DFT results

crystal  method  log₁₀ of the valence-band hole concentration in cm⁻³  log₁₀(compensating charge density/cm⁻³)  supersaturation Δμ [eV]
Al-doped 4H-SiC (10^19.25 cm⁻³) grown at 1870 °C with an anion share of 1  HSE06 defect energies in mass action  18.06  14.91  -0.514